Computed values

Q: What does scalar-relativistic PBE0 give for an isolated Zn⁰–Au⁰ atom pair (pair energy minus the sum of the isolated-atom energies, lowest state found) (remark: not checked against measurements)?
A: The interaction energy at a separation of 1.4 Å is 30.17 eV, the interaction energy at a separation of 1.5 Å is 18.67 eV, the interaction energy at a separation of 1.6 Å is 11.25 eV, the interaction energy at a separation of 1.8 Å is 3.407 eV, the interaction energy at a separation of 2 Å is 0.283 eV and the interaction energy at a separation of 2.2 Å is -0.816 eV.

Q: What does scalar-relativistic CCSD(T) give for an isolated pair of neutral H and Si atoms (lowest electronic state found, relative to the separate atoms) (remark: not checked against measurements)?
A: The interaction energy at a separation of 0.6 Å is 34.82 eV, the interaction energy at a separation of 0.7 Å is 20.62 eV, the interaction energy at a separation of 0.8 Å is 11.43 eV, the interaction energy at a separation of 0.9 Å is 5.552 eV, the interaction energy at a separation of 1 Å is 1.834 eV and the interaction energy at a separation of 1.1 Å is -0.473 eV.

Task: estimate the scalar-relativistic ωB97M-V result for an isolated Ga⁰–Tc⁰ atom pair (pair energy minus the sum of the isolated-atom energies, lowest state found) (remark: not checked against measurements).
Answer: interaction energy at a separation of 0.3 Å 8435.9 eV, interaction energy at a separation of 0.35 Å 5672.2 eV, interaction energy at a separation of 0.4 Å 3923.8 eV, interaction energy at a separation of 0.45 Å 2817.0 eV, interaction energy at a separation of 0.5 Å 2072.2 eV and interaction energy at a separation of 0.6 Å 1086.4 eV

Q: What does scalar-relativistic CCSD(T) give for an isolated P⁰–Cs⁰ atom pair (pair energy minus the sum of the isolated-atom energies, lowest state found) (remark: not checked against measurements)?
A: The interaction energy at a separation of 0.45 Å is 1995.0 eV, the interaction energy at a separation of 0.5 Å is 1499.9 eV, the interaction energy at a separation of 0.6 Å is 896.7 eV, the interaction energy at a separation of 0.7 Å is 544.9 eV, the interaction energy at a separation of 0.8 Å is 347.1 eV and the interaction energy at a separation of 0.9 Å is 233.9 eV.

Task: estimate the scalar-relativistic ωB97M-V result for an isolated N⁰–Tl⁰ atom pair (pair energy minus the sum of the isolated-atom energies, lowest state found) (remark: not checked against measurements; lacks spin-orbit coupling, which matters here).
Answer: interaction energy at a separation of 1.4 Å 8.115 eV, interaction energy at a separation of 1.5 Å 4.423 eV, interaction energy at a separation of 1.6 Å 2.252 eV, interaction energy at a separation of 1.8 Å -0.292 eV and interaction energy at a separation of 2 Å -1.224 eV

Q: What does scalar-relativistic Hartree-Fock give for an isolated C⁰–W⁰ atom pair (pair energy minus the sum of the isolated-atom energies, lowest state found) (remark: not checked against measurements)?
A: The interaction energy at a separation of 0.5 Å is 679.1 eV, the interaction energy at a separation of 0.6 Å is 379.0 eV and the interaction energy at a separation of 0.7 Å is 217.8 eV.

Task: estimate the scalar-relativistic PBE0 result for an isolated Mg⁰–Ta⁰ atom pair (pair energy minus the sum of the isolated-atom energies, lowest state found) (remark: not checked against measurements).
Answer: interaction energy at a separation of 0.6 Å 690.6 eV, interaction energy at a separation of 0.7 Å 399.8 eV and interaction energy at a separation of 0.8 Å 247.7 eV

Task: estimate the scalar-relativistic LDA result for an isolated Ar⁰–Mn⁰ atom pair (pair energy minus the sum of the isolated-atom energies, lowest state found) (remark: not checked against measurements).
Answer: interaction energy at a separation of 3 Å 0.016 eV, interaction energy at a separation of 3.25 Å -0.023 eV and interaction energy at a separation of 3.5 Å -0.039 eV

Q: What does scalar-relativistic CCSD(T) give for an isolated Mn⁰–Zr⁰ atom pair (pair energy minus the sum of the isolated-atom energies, lowest state found) (remark: not checked against measurements; less sure, as one determinant describes the pair poorly)?
A: The interaction energy at a separation of 1.3 Å is 17.95 eV, the interaction energy at a separation of 1.4 Å is 9.267 eV, the interaction energy at a separation of 1.5 Å is 4.423 eV, the interaction energy at a separation of 1.6 Å is 2.383 eV and the interaction energy at a separation of 1.8 Å is 0.164 eV.

Q: What does scalar-relativistic MP2 give for an isolated Si⁰–W⁰ atom pair (pair energy minus the sum of the isolated-atom energies, lowest state found) (remark: not checked against measurements; lacks spin-orbit coupling, which matters here)?
A: The interaction energy at a separation of 0.9 Å is 185.4 eV, the interaction energy at a separation of 1 Å is 117.4 eV, the interaction energy at a separation of 1.1 Å is 74.32 eV, the interaction energy at a separation of 1.3 Å is 29.74 eV, the interaction energy at a separation of 1.4 Å is 18.17 eV and the interaction energy at a separation of 1.5 Å is 10.62 eV.

Task: estimate the scalar-relativistic MP2 result for an isolated pair of neutral B and Mo atoms (lowest electronic state found, relative to the separate atoms) (remark: not checked against measurements).
Answer: interaction energy at a separation of 0.125 Å 9730.6 eV, interaction energy at a separation of 0.15 Å 7028.6 eV, interaction energy at a separation of 0.2 Å 4113.9 eV, interaction energy at a separation of 0.25 Å 2670.7 eV, interaction energy at a separation of 0.3 Å 1795.2 eV and interaction energy at a separation of 0.35 Å 1229.9 eV

Task: estimate the scalar-relativistic Hartree-Fock result for an isolated B⁰–Kr⁰ atom pair (pair energy minus the sum of the isolated-atom energies, lowest state found) (remark: not checked against measurements).
Answer: interaction energy at a separation of 1.5 Å 6.710 eV, interaction energy at a separation of 1.6 Å 4.960 eV, interaction energy at a separation of 1.8 Å 3.004 eV, interaction energy at a separation of 2 Å 1.872 eV, interaction energy at a separation of 2.2 Å 1.177 eV and interaction energy at a separation of 2.4 Å 0.727 eV

Q: What does scalar-relativistic PBE0 give for an isolated Ti⁰–Cr⁰ atom pair (pair energy minus the sum of the isolated-atom energies, lowest state found) (remark: not checked against measurements)?
A: The interaction energy at a separation of 0.5 Å is 998.4 eV, the interaction energy at a separation of 0.6 Å is 527.1 eV, the interaction energy at a separation of 0.7 Å is 281.7 eV, the interaction energy at a separation of 0.8 Å is 157.1 eV, the interaction energy at a separation of 0.9 Å is 90.40 eV and the interaction energy at a separation of 1 Å is 52.85 eV.

Task: estimate the scalar-relativistic LDA result for an isolated Ni⁰–Se⁰ atom pair (pair energy minus the sum of the isolated-atom energies, lowest state found) (remark: not checked against measurements).
Answer: interaction energy at a separation of 1.2 Å 31.98 eV, interaction energy at a separation of 1.3 Å 17.57 eV, interaction energy at a separation of 1.4 Å 8.530 eV, interaction energy at a separation of 1.5 Å 2.842 eV, interaction energy at a separation of 1.6 Å -0.697 eV and interaction energy at a separation of 1.8 Å -4.046 eV

Q: What does scalar-relativistic Hartree-Fock give for an isolated Mg⁰–Re⁰ atom pair (pair energy minus the sum of the isolated-atom energies, lowest state found) (remark: not checked against measurements)?
A: The interaction energy at a separation of 0.25 Å is 8538.5 eV, the interaction energy at a separation of 0.3 Å is 5425.3 eV, the interaction energy at a separation of 0.35 Å is 3624.9 eV, the interaction energy at a separation of 0.4 Å is 2524.6 eV, the interaction energy at a separation of 0.45 Å is 1807.3 eV and the interaction energy at a separation of 0.5 Å is 1312.1 eV.

Task: estimate the scalar-relativistic ωB97M-V result for an isolated Te⁰–Cs⁰ atom pair (pair energy minus the sum of the isolated-atom energies, lowest state found) (remark: not checked against measurements).
Answer: interaction energy at a separation of 2.4 Å 0.658 eV, interaction energy at a separation of 2.6 Å -0.975 eV and interaction energy at a separation of 2.8 Å -1.816 eV

Q: What does scalar-relativistic r²SCAN give for an isolated Ar⁰–Sr⁰ atom pair (pair energy minus the sum of the isolated-atom energies, lowest state found) (remark: not checked against measurements)?
A: The interaction energy at a separation of 0.25 Å is 7539.6 eV, the interaction energy at a separation of 0.3 Å is 4934.1 eV, the interaction energy at a separation of 0.35 Å is 3427.2 eV, the interaction energy at a separation of 0.4 Å is 2470.3 eV, the interaction energy at a separation of 0.45 Å is 1763.5 eV and the interaction energy at a separation of 0.5 Å is 1284.3 eV.

Task: estimate the scalar-relativistic Hartree-Fock result for an isolated Fe⁰–Nb⁰ atom pair (pair energy minus the sum of the isolated-atom energies, lowest state found) (remark: not checked against measurements).
Answer: interaction energy at a separation of 0.6 Å 970.3 eV, interaction energy at a separation of 0.7 Å 531.7 eV, interaction energy at a separation of 0.8 Å 294.2 eV, interaction energy at a separation of 0.9 Å 169.4 eV, interaction energy at a separation of 1 Å 101.3 eV and interaction energy at a separation of 1.1 Å 62.42 eV

Task: estimate the scalar-relativistic r²SCAN result for an isolated Fe⁰–Hg⁰ atom pair (pair energy minus the sum of the isolated-atom energies, lowest state found) (remark: not checked against measurements).
Answer: interaction energy at a separation of 1.4 Å 32.84 eV, interaction energy at a separation of 1.5 Å 21.79 eV, interaction energy at a separation of 1.6 Å 14.23 eV, interaction energy at a separation of 1.8 Å 5.755 eV, interaction energy at a separation of 2 Å 2.030 eV and interaction energy at a separation of 2.2 Å 0.484 eV

Q: What does scalar-relativistic LDA give for an isolated pair of neutral Hf and Bi atoms (lowest electronic state found, relative to the separate atoms) (remark: not checked against measurements; lacks spin-orbit coupling, which matters here)?
A: The interaction energy at a separation of 1.2 Å is 144.0 eV, the interaction energy at a separation of 1.3 Å is 95.00 eV, the interaction energy at a separation of 1.4 Å is 62.94 eV, the interaction energy at a separation of 1.5 Å is 41.29 eV, the interaction energy at a separation of 1.6 Å is 26.80 eV and the interaction energy at a separation of 1.8 Å is 9.898 eV.

Q: What does scalar-relativistic CCSD(T) give for an isolated Si⁰–Ar⁰ atom pair (pair energy minus the sum of the isolated-atom energies, lowest state found) (remark: not checked against measurements)?
A: The interaction energy at a separation of 2.8 Å is 0.038 eV.

Q: What does scalar-relativistic ωB97M-V give for an isolated C⁰–Hg⁰ atom pair (pair energy minus the sum of the isolated-atom energies, lowest state found) (remark: not checked against measurements)?
A: The interaction energy at a separation of 1.8 Å is 0.242 eV and the interaction energy at a separation of 2 Å is -0.435 eV.

Q: What does scalar-relativistic ωB97M-V give for an isolated K⁰–Tl⁰ atom pair (pair energy minus the sum of the isolated-atom energies, lowest state found) (remark: not checked against measurements; lacks spin-orbit coupling, which matters here)?
A: The interaction energy at a separation of 1.6 Å is 19.81 eV, the interaction energy at a separation of 1.8 Å is 10.10 eV, the interaction energy at a separation of 2 Å is 5.150 eV, the interaction energy at a separation of 2.2 Å is 2.546 eV, the interaction energy at a separation of 2.4 Å is 1.177 eV and the interaction energy at a separation of 2.6 Å is 0.488 eV.

Task: estimate the scalar-relativistic MP2 result for an isolated S⁰–Br⁰ atom pair (pair energy minus the sum of the isolated-atom energies, lowest state found) (remark: not checked against measurements).
Answer: interaction energy at a separation of 0.9 Å 159.1 eV, interaction energy at a separation of 1 Å 105.8 eV, interaction energy at a separation of 1.1 Å 69.06 eV, interaction energy at a separation of 1.2 Å 43.77 eV, interaction energy at a separation of 1.3 Å 26.76 eV and interaction energy at a separation of 1.4 Å 15.55 eV

Q: What does scalar-relativistic PBE0 give for an isolated Co⁰–Ba⁰ atom pair (pair energy minus the sum of the isolated-atom energies, lowest state found) (remark: not checked against measurements)?
A: The interaction energy at a separation of 0.7 Å is 685.6 eV, the interaction energy at a separation of 0.8 Å is 407.7 eV, the interaction energy at a separation of 0.9 Å is 241.6 eV, the interaction energy at a separation of 1 Å is 144.3 eV, the interaction energy at a separation of 1.1 Å is 87.19 eV and the interaction energy at a separation of 1.2 Å is 53.12 eV.

Task: estimate the scalar-relativistic ωB97M-V result for an isolated pair of neutral P and Re atoms (lowest electronic state found, relative to the separate atoms) (remark: not checked against measurements; lacks spin-orbit coupling, which matters here).
Answer: interaction energy at a separation of 1.5 Å 9.032 eV, interaction energy at a separation of 1.6 Å 3.652 eV, interaction energy at a separation of 1.8 Å -1.607 eV and interaction energy at a separation of 2 Å -2.916 eV

Q: What does scalar-relativistic ωB97M-V give for an isolated Sb⁰–Te⁰ atom pair (pair energy minus the sum of the isolated-atom energies, lowest state found) (remark: not checked against measurements)?
A: The interaction energy at a separation of 0.35 Å is 9642.2 eV, the interaction energy at a separation of 0.4 Å is 6754.9 eV, the interaction energy at a separation of 0.45 Å is 4900.2 eV, the interaction energy at a separation of 0.5 Å is 3631.1 eV, the interaction energy at a separation of 0.6 Å is 2054.7 eV and the interaction energy at a separation of 0.7 Å is 1210.5 eV.

Task: estimate the scalar-relativistic Hartree-Fock result for an isolated Ni⁰–Kr⁰ atom pair (pair energy minus the sum of the isolated-atom energies, lowest state found) (remark: not checked against measurements).
Answer: interaction energy at a separation of 2 Å 3.629 eV, interaction energy at a separation of 2.2 Å 2.229 eV, interaction energy at a separation of 2.4 Å 1.442 eV, interaction energy at a separation of 2.6 Å 0.959 eV and interaction energy at a separation of 2.8 Å 0.643 eV

Task: estimate the scalar-relativistic PBE0 result for an isolated Te⁰–Hf⁰ atom pair (pair energy minus the sum of the isolated-atom energies, lowest state found) (remark: not checked against measurements).
Answer: interaction energy at a separation of 0.9 Å 450.1 eV and interaction energy at a separation of 1 Å 288.4 eV

Q: What does scalar-relativistic CCSD(T) give for an isolated Sr⁰–Xe⁰ atom pair (pair energy minus the sum of the isolated-atom energies, lowest state found) (remark: not checked against measurements)?
A: The interaction energy at a separation of 4 Å is 0.076 eV and the interaction energy at a separation of 4.4 Å is 0.021 eV.

Task: estimate the scalar-relativistic PBE0 result for an isolated Sb⁰–Cs⁰ atom pair (pair energy minus the sum of the isolated-atom energies, lowest state found) (remark: not checked against measurements).
Answer: interaction energy at a separation of 2.4 Å 1.519 eV, interaction energy at a separation of 2.6 Å 0.543 eV, interaction energy at a separation of 2.8 Å -0.372 eV and interaction energy at a separation of 3 Å -0.833 eV

Q: What does scalar-relativistic PBE0 give for an isolated Ti⁰–Tc⁰ atom pair (pair energy minus the sum of the isolated-atom energies, lowest state found) (remark: not checked against measurements)?
A: The interaction energy at a separation of 0.25 Å is 9781.0 eV, the interaction energy at a separation of 0.3 Å is 6517.9 eV, the interaction energy at a separation of 0.35 Å is 4366.1 eV, the interaction energy at a separation of 0.4 Å is 3032.9 eV, the interaction energy at a separation of 0.45 Å is 2180.1 eV and the interaction energy at a separation of 0.5 Å is 1602.0 eV.